r2SCAN gives the (11-20) surface of Al2NP (R-3m) (7.8 Å film) an E_vac − EF of 4.71 eV.